DFT results

* alpha-Al2O3 (R-3c), Cl on O's site next to a vacancy of O, charge 0, spin 1/2, about C1 symmetry, nucleus: Al with 5 O at 1.86 to 2.05 Å, 2.43 Å from the atom with the most spin: PBEsol on HSE06 geometries (remark: the isotropic part lacks core polarization) isotropic component of the aluminum-27 hyperfine interaction 523 MHz, axial hyperfine coupling constant b of ²⁷Al with A∥ = a + 2b 20.1 MHz